First-principles data

| Compound | Symmetry | System | Method | Remark | Result |
|---|---|---|---|---|---|
| YScPt | P4/nmm | - | HSE | - | wavenumber of the lowest-lying optical phonon at the Brillouin zone centre (negative if imaginary) -71.50 cm^-1 |
| ScNbCo4 | F-43m, #216 | - | r²SCAN | - | wavenumber of the lowest-lying optical phonon at the Brillouin zone centre (negative if imaginary) 86.31 cm^-1 |
| Ba3Zr2PbO9 | P-3m1, #164 | - | GGA-PBEsol | - | wavenumber of the lowest-lying optical phonon at the Brillouin zone centre (negative if imaginary) 30.26 cm^-1; ε∞ (isotropic average) 5.090; mean long-wavelength refractive index 2.256; ne − no -0.003 |
| Cd2InBiO6 | R3 | - | MACE-MPA-0 (machine-learned potential) | - | wavenumber of the lowest-lying optical phonon at the Brillouin zone centre (negative if imaginary) 90.23 cm^-1 |
| TaRhCoCu | F-43m, #216 | - | HISS | - | wavenumber of the lowest-lying optical phonon at the Brillouin zone centre (negative if imaginary) 176.3 cm^-1 |
| SnPbYI7 | Cm, #8 | - | GGA-PBEsol | - | wavenumber of the lowest-lying optical phonon at the Brillouin zone centre (negative if imaginary) 14.34 cm^-1; ε∞ (isotropic average) 6.462; mean long-wavelength refractive index 2.542 |
| Li3RhO4 | Cmmm, #65 | - | r²SCAN | not the ground state | wavenumber of the lowest-lying optical phonon at the Brillouin zone centre (negative if imaginary) 128.3 cm^-1 |
| ordered TaWS3.5Se0.5 | P3m1, #156 | - | rVV10 | - | wavenumber of the lowest-lying optical phonon at the Brillouin zone centre (negative if imaginary) 17.53 cm^-1 |
| CaLiBi | I4/mmm, #139 | - | GGA-PBEsol | - | wavenumber of the lowest-lying optical phonon at the Brillouin zone centre (negative if imaginary) 48.93 cm^-1 |
| V5Ni | P2/m, #10 | +1.5% equibiaxial strain in (001), other strain components zero | PET-OMat-S (machine-learned potential) | - | wavenumber of the lowest-lying optical phonon at the Brillouin zone centre (negative if imaginary) 141.3 cm^-1 |
| Hf2GaP | Cmcm, #63 | - | HSE | - | wavenumber of the lowest-lying optical phonon at the Brillouin zone centre (negative if imaginary) 58.29 cm^-1 |
| Zr3PbO8 | P-43m, #215 | - | PET-OMat-S+D3(BJ) (machine-learned potential) | - | wavenumber of the lowest-lying optical phonon at the Brillouin zone centre (negative if imaginary) -50.82 cm^-1 |
| TaRh2Ga | P4/mmm | - | GGA-PBEsol | - | wavenumber of the lowest-lying optical phonon at the Brillouin zone centre (negative if imaginary) 124.1 cm^-1; ρab (phonon-limited, 300 K) 11.94 μΩ·cm; phonon-limited resistivity along the c axis at 300 K 10.24 μΩ·cm; electron-phonon coupling strength λ 0.445; electron mean free path (EMFP) at 300 K 11.14 nm |
| ordered In0.8Ga0.2As0.2P0.8 | Imm2, #44 | - | GGA-PBEsol | - | wavenumber of the lowest-lying optical phonon at the Brillouin zone centre (negative if imaginary) 45.76 cm^-1; orientation-averaged phonon thermal conductivity at 300 K 20.45 W/m-K; average lattice thermal conductivity of the isotopically pure crystal at 300 K 20.61 W/m-K |
| YLu3Zr2P6 | Amm2, #38 | -1.5% (010) biaxial strain | r²SCAN | - | wavenumber of the lowest-lying optical phonon at the Brillouin zone centre (negative if imaginary) 82.37 cm^-1 |
| TiMo2RuN2 | Imm2 | - | GGA-PBEsol | - | wavenumber of the lowest-lying optical phonon at the Brillouin zone centre (negative if imaginary) 103.9 cm^-1; electron-phonon coupling strength λ 0.699; electron mean free path (EMFP) at 300 K 2.132 nm |